{"compound": "a Ge dangling bond (backed by two Si and one Ge) with added SH near the interface of SiO2 on relaxed Si0.25Ge0.75(001)", "system": "1.4 Å into the Si0.25Ge0.75 from interface 1", "method": "HISS", "remark": "one site in one model; the site was built around H, so may be tight; a lower structure may be missing; its depth differs with its charge; not checked against measurements", "binding energy (positive if bound) relative to a free SH radical (charge 0 before and after) [eV]": 2.05, "binding energy (positive if bound) relative to a free SH radical (Fermi level at the VBM of Si0.25Ge0.75) [eV]": 2.00, "binding energy (positive if bound) relative to a free SH radical (Fermi level at mid-gap of Si0.25Ge0.75) [eV]": 2.05, "binding energy (positive if bound) relative to a free SH radical (Fermi level at the CBM of Si0.25Ge0.75) [eV]": 1.72}